We ran r2SCAN meta-GGA on Co substituting for Si at the (110) twin boundary in MnP-type NiSi (most stable site, one solute atom per 0.68 nm²) and found that its d_min(Co-Si) at the Co solute is 2.33 angstrom, its d_min(Co-Ni) at the Co solute is 2.43 angstrom, its Bader charge of the Co solute is 0.09 e, its Hirshfeld spin moment of the Co solute is 1.58 Bohr magnetons and its Co solute Voronoi volume is 12.0 Å3.

We ran B2GP-PLYP-D3(BJ)//ωB97X-D3(BJ) on gaseous SiH2(SH) (name: dihydrido(sulfanyl)silicon) (remark: not checked against measurements) and found that its ionisation energy (vertical) is 8.13 eV, its adiabatic ionization energy (AIE) is 7.24 eV, its E(neutral) − E(anion) with both at the neutral equilibrium geometry is 0.85 eV, its adiabatic electron affinity is 1.61 eV and its anion VDE is 2.25 eV.

When a pair made of a Ga-site vacancy and Hf at the In position in IGZO (P2/m, #10) (chemically ordered cations, lowest-energy relaxed structure in each charge state) is calculated with DD-r²SCAN (remark: not checked against measurements), the (2-/1-) double acceptor level above the valence band is 2.09 eV, the dε(-1/-2)/dP, referenced to the VBM is -5 meV/GPa and the linear pressure coefficient of E_CBM − ε(-1/-2) is 28 meV/GPa.

When Se at the Si position in zinc-blende Si0.5Ge0.5 (F-43m, #216) (ordered alloy, ground-state structure in each charge state) is calculated with HSE06 hybrid DFT (remark: not checked against measurements), the hydrostatic strain-induced shift in formation energy for charge state q = 0 at ΔV/V = -1.5% is 72 meV, the hydrostatic strain-induced shift in formation energy for charge state q = 0 at ΔV/V = +1.5% is -73 meV, the formation enthalpy change of the defect in charge state 0 with -2% equibiaxial strain in the (001) plane is 80 meV, the formation enthalpy change of the defect in charge state 0 with +2% equibiaxial strain in the (001) plane is -166 meV, the strain-induced shift in formation energy for charge state q = 0, uniaxial stress along [110], ε = -1% is 20 meV and the strain-induced shift in formation energy for charge state q = 0, uniaxial stress along [110], ε = +1% is -41 meV.

We ran DD-RSH-CAM on Ga at the Zr position in ordered Hf0.5Zr0.5O2 (P-1, #2) (alloy with ordered site occupancies) and found that its r_min(Ga–O), charge state q = +1 is 1.91 angstrom, its Ga off-site displacement, q = +1 is 0.21 angstrom, its r_min(Ga–O), charge state q = -1 is 1.92 angstrom, its Ga off-site displacement, q = -1 is 0.17 angstrom, its r_min(Ga–O), charge state q = -2 is 1.92 angstrom and its Ga off-site displacement, q = -2 is 0.30 angstrom.

We ran optB88-vdW//r²SCAN+rVV10 on the reaction [C2H3O2]* + Hf(MeCp)2Me(OMe) → Me* + [C2H3O2]Hf(MeCp)2(OMe) (Hf(MeCp)2Me(OMe) = methoxo(methyl)bis(methylcyclopentadienyl)hafnium) at a full inhibitor layer of acetic acid (bound by AcOH + NH2* → C2H3O2* + NH3; 4.3 per nm²) on amorphous Si3N4, surface groups: 4.3 NH2/nm² + 4.3 NH/nm² (surface cell area 1.16 nm²) (remark: not checked against measurements; its edge-sharing tetrahedra may be unusually reactive; one patch of a glass that a learned potential made; the separated products may be too high; the slab has a lower form) and found that its reaction energy between isolated reactants and isolated products is -0.45 eV.

When wurtzite AlN with Mg on 25% of the cation sites and Si on 25% of the cation sites (stress-free, one quasi-random Al24Mg12Si12N48 cell, lowest unconstrained path found for polarization reversal in 48 formula units) is calculated with DFT (PBEsol) (remark: not checked against measurements), the energy barrier for polarization reversal is 91.8 meV per formula unit.

When a surface Al atom (bonded to 9 Al, and to C of the adsorbate; 0.1 Å above the adsorbate-free surface's top heavy atom) beside intact adsorbed CO on clean Al(111) surface (0.91 nm⁻² coverage) is calculated with PBEsol ΔSCF on r²SCAN+rVV10 geometries (remark: its lab check passed, but had no case like this), the Al 2p3/2 binding energy (referenced to the Fermi level, calibrated to one measured line) is 72.89 eV and the E_B(Al 2p3/2) − E_B(substrate Al 2p3/2) is 0.24 eV.

When Zr in fcc Cu at the Σ = 11 symmetric tilt boundary, GB plane (113), rotation axis [1-10] (substitutional at the most compressed Cu site, one solute per 0.85 nm²) is calculated with r2SCAN meta-GGA (remark: this method missed its lab check), the ΔE_seg (bulk Cu substitutional reference, negative = exothermic segregation) is -0.01 eV.

We ran r²SCAN+rVV10 on rev-vdW-DF2 geometries on an ordered monolayer of the phosphonic acid C8H19O3P (R-PO(OH)2 → RPO3H* + H*, R = octyl, H* on a surface anion) on bare rutile TiO2(110) (surface density 5.23 molecules per nm², 2 in each cell) (remark: this kind of calculation missed its lab check; sensitive to the slab's thickness; such changes were mostly too negative; not every molecule is bonded to the surface; protons moved, so the layer isn't quite the equation's product) and found that its work function shift ΔΦ on coating (vacuum-level step, excluding band bending) is -1.13 eV.

We ran r²SCAN+rVV10 on polar o-ZrO2 co-doped on the cation sublattice with Y (6.25%) and Ta (6.25%) ((001)-oriented film at 0% epitaxial strain, biaxial, one Zr28Y2Ta2O64 special quasirandom structure, uniform switching through the Pbcm phase, oxygen ions passing through the cation planes) (remark: not checked against measurements) and found that its energy barrier for polarization reversal is 129.4 meV per formula unit, its ΔE(reversed − initial), same dopant site occupancy is -0.3 meV per formula unit and its spontaneous polarization P_s (half the switched charge along c) is 66.9 μC cm⁻².

When a Ga atom (bonded to 6 O; 2.65 Å from the defect) at interstitial H (charge +1; as a hydroxyl; nearest metals Ga at 2.3 Å, Ga at 2.6 Å, Ga at 2.7 Å, Ga at 2.8 Å and Ga at 2.9 Å) in a-Ga2O3 is calculated with HSE06 on r²SCAN geometries (remark: such values missed their lab check; a learned potential made the glass; includes a lasting rearrangement of the glass), the ⁷¹Ga NMR quadrupolar coupling parameter C_Q is 10.5 MHz.